DFT-PBEsol run on GdCu2Si2 (I4/mmm) finished: net spin moment = 1.40 μB/atom
TM run on cubic Ni3ZnC (No. 221), substitutional magnesium on the zinc site (MgZn), 1 out of 8 (remark: doubtful: it includes the strain energy of another functional's geometry) finished: substitution energy E_sub = -0.47 eV
rev-vdW-DF2 run on orthorhombic Nb5Al (No. 65) (remark: doubtful: it includes the strain energy of another functional's geometry) finished: ΔH_f = -0.11 eV per atom
PET-OMat-S (machine-learned potential) run on monoclinic Na3AgAu2C6 (No. 12) finished: ΔH_f = 0.23 eV per atom